Computed values

compound; functional; remark; result
Ia-3 La2O3(110) on Fd-3m Ge(110); r²SCAN+rVV10 with HSE06 band edges; -; "VBO (La₂O₃ relative to Ge) -3.05 eV; CBO (La₂O₃ relative to Ge) 1.19 eV"
P6₃/mmc K₃As (101̄0)/P3̄m1 SrMg₂As₂ (0001) junction; r²SCAN+rVV10 with HSE06 band edges; -; "VBO (K₃As relative to SrMg₂As₂) 0.58 eV; CBO (K₃As relative to SrMg₂As₂) -0.55 eV"
Immm K₂PtS₂ (011)/F4̄3m LuNiSb (110) junction; r²SCAN+rVV10 with HSE06 band edges; -; "VBO (K₂PtS₂ relative to LuNiSb) -1.88 eV; CBO (K₂PtS₂ relative to LuNiSb) 0.18 eV"
Pnma Ca2Si(100) on R-3m SnSb2Te4(0001); r²SCAN+rVV10 with HSE06 band edges; -; "VBO (Ca₂Si relative to SnSb₂Te₄) 0.41 eV; CBO (Ca₂Si relative to SnSb₂Te₄) 0.87 eV"
P2₁/c Bi₂O₃ (010)/P4₂/mnm ZnF₂ (101) junction; r²SCAN+rVV10 with HSE06 band edges; -; VBO (Bi₂O₃ relative to ZnF₂) 3.04 eV
Pmc2₁ AlGaN₂ (100) [wurtzite (11-20)]/P2₁/c La₂Si₂O₇ (011) junction; r²SCAN+rVV10 with HSE06 band edges; -; "VBO (AlGaN₂ relative to La₂Si₂O₇) 1.55 eV; CBO (AlGaN₂ relative to La₂Si₂O₇) -1.01 eV"
F-43m GaN(110) on P21 Te2O5(001); r²SCAN+rVV10 with HSE06 band edges; -; "VBO (GaN relative to Te₂O₅) 1.17 eV; CBO (GaN relative to Te₂O₅) 0.84 eV"
Pnma SrCaGe (001)/P4₁2₁2 SiO₂ (101) junction; r²SCAN+rVV10 with HSE06 band edges; -; "VBO (SrCaGe relative to SiO₂) 5.25 eV; CBO (SrCaGe relative to SiO₂) -1.45 eV"
F-43m GaAs(100) on R-3m CaCN2(01-12); r²SCAN+rVV10 with HSE06 band edges; -; "VBO (GaAs relative to CaCN₂) 2.20 eV; CBO (GaAs relative to CaCN₂) -1.35 eV"
P2₁/m ZrSe₃ (001)/Pnma LaCrO₃ (001) junction; r²SCAN+rVV10 with HSE06 band edges; -; "VBO (ZrSe₃ relative to LaCrO₃) 0.46 eV; CBO (ZrSe₃ relative to LaCrO₃) -3.00 eV"
F4̄3m CuBr (110)/F4̄3m InP (110) junction; HSE06; not checked against measurements; "VBO (CuBr relative to InP) 0.06 eV; CBO (CuBr relative to InP) 0.85 eV"
R3̄m LaCuO₂ (011̄2)/P4/nmm BiOBr (001) junction; r²SCAN+rVV10 with HSE06 band edges; -; VBO (LaCuO₂ relative to BiOBr) 2.14 eV
Fm-3m Mg2Ge(111) on P21/c NdS2(011); r²SCAN+rVV10 with HSE06 band edges; 4f levels left out; "VBO (Mg₂Ge relative to NdS₂) 1.13 eV; CBO (Mg₂Ge relative to NdS₂) 0.54 eV"
R3̄m RbSmO₂ (101̄4)/I4₁/a BaMoO₄ (112) junction; r²SCAN+rVV10 with HSE06 band edges; 4f levels left out; "VBO (RbSmO₂ relative to BaMoO₄) 1.64 eV; CBO (RbSmO₂ relative to BaMoO₄) 1.00 eV"
P6₃/mmc Al₅C₃N (0001)/Pnma Tl₂BeF₄ (100) junction; r²SCAN+rVV10 with HSE06 band edges; -; "VBO (Al₅C₃N relative to Tl₂BeF₄) 2.96 eV; CBO (Al₅C₃N relative to Tl₂BeF₄) 0.20 eV"
F4̄3m GaAs (110)/F4̄3m BeTe (110) junction; HSE06; -; VBO (GaAs relative to BeTe) 0.19 eV
Pa-3 SrN2O6(111) on C2/m MgV2O6(201); r²SCAN+rVV10 with HSE06 band edges; -; "VBO (SrN₂O₆ relative to MgV₂O₆) -0.70 eV; CBO (SrN₂O₆ relative to MgV₂O₆) 1.10 eV"
F4̄3m ZnSe (110)/F4̄3m AlP (110) junction; r²SCAN+rVV10 with dielectric-dependent hybrid r²SCAN band edges; -; VBO (ZnSe relative to AlP) -0.10 eV
P63/mmc BaAgSb(10-12) on C2/c Nb2O5(001); r²SCAN+rVV10 with HSE06 band edges; -; "VBO (BaAgSb relative to Nb₂O₅) 4.11 eV; CBO (BaAgSb relative to Nb₂O₅) 0.36 eV"
Fm3̄m ZrO₂ (111)/P3̄m1 SrMg₂N₂ (0001) junction; r²SCAN+rVV10 with HSE06 band edges; -; "VBO (ZrO₂ relative to SrMg₂N₂) -2.89 eV; CBO (ZrO₂ relative to SrMg₂N₂) -0.84 eV"
I4mm Pb₂ZrTiO₆ (110) [perovskite (100)]/Fm3̄m NaCl (110) junction; r²SCAN+rVV10 with HSE06 band edges; -; VBO (Pb₂ZrTiO₆ relative to NaCl) 1.53 eV
Fm3̄m MnSe (100)/Fm3̄m BaO (100) junction; r²SCAN+rVV10 with HSE06 band edges; -; "VBO (MnSe relative to BaO) 2.58 eV; CBO (MnSe relative to BaO) 1.55 eV"
P4̄3m Cu₃TaTe₄ (100)/F4̄3m AlP (100) junction; r²SCAN+rVV10 with HSE06 band edges; -; "VBO (Cu₃TaTe₄ relative to AlP) 0.18 eV; CBO (Cu₃TaTe₄ relative to AlP) -0.46 eV"
F4̄3m GaN (110)/F4̄3m InAs (110) junction; r²SCAN+rVV10 with HSE06 band edges; -; "VBO (GaN relative to InAs) -1.28 eV; CBO (GaN relative to InAs) 1.43 eV"
I4/mmm Li₂CN₂ (101)/Pnna BiTaO₄ (010) junction; r²SCAN+rVV10 with HSE06 band edges; -; "VBO (Li₂CN₂ relative to BiTaO₄) 1.29 eV; CBO (Li₂CN₂ relative to BiTaO₄) 2.00 eV"
Ia-3 Pr2O3(100) on R-3 La4Ti3O12(10-14); r²SCAN+rVV10 with HSE06 band edges; 4f levels left out; "VBO (Pr₂O₃ relative to La₄Ti₃O₁₂) 0.25 eV; CBO (Pr₂O₃ relative to La₄Ti₃O₁₂) 0.80 eV"
I-42d AgAlSe2(101) on I-42d CdSnP2(101); r²SCAN+rVV10 with HSE06 band edges; this method missed its lab check; "VBO (AgAlSe₂ relative to CdSnP₂) -0.38 eV; CBO (AgAlSe₂ relative to CdSnP₂) 0.73 eV"
P4̄m2 InGaAs₂ (112) [zincblende (110)]/I4̄2d ZnSnAs₂ (110) junction, lattice match 2; r²SCAN+rVV10 with dielectric-dependent hybrid r²SCAN band edges; not checked against measurements; "VBO (InGaAs₂ relative to ZnSnAs₂) -0.02 eV; CBO (InGaAs₂ relative to ZnSnAs₂) -0.06 eV"
Pnma Sb2Se3(100) on I4/mmm Ba4As2O(001); r²SCAN+rVV10 with HSE06 band edges; -; "VBO (Sb₂Se₃ relative to Ba₄As₂O) -1.06 eV; CBO (Sb₂Se₃ relative to Ba₄As₂O) -0.85 eV"
F-43m ZnTe(110) on F-43m InP(110); r²SCAN+rVV10; -; VBO (ZnTe relative to InP) 0.36 eV
Pmc21 ScAlN2(010) [wurtzite (10-10)] on Pm-3m RbGeI3(110); r²SCAN+rVV10 with HSE06 band edges; -; "VBO (ScAlN₂ relative to RbGeI₃) -3.18 eV; CBO (ScAlN₂ relative to RbGeI₃) 0.67 eV"
P6₃/mmc WS₂ (0001)/Cmcm BaPdS₂ (110) junction; r²SCAN+rVV10 with HSE06 band edges; -; "VBO (WS₂ relative to BaPdS₂) -0.72 eV; CBO (WS₂ relative to BaPdS₂) -0.42 eV"